Calculated properties

Within TM, Pd2Cu7Sn3 [P3m1] is found to have a density of states N(E) averaged over approximately E$_{F}$ ± 0.4 eV of 0.267 states/eV per atom.

Within optB88-vdW, NbMoWReSe8 [Pmm2] (+1.5% biaxial strain in the (010) plane) is found to have a density of states N(E) averaged over approximately E$_{F}$ ± 0.4 eV of 0.433 states/eV per atom.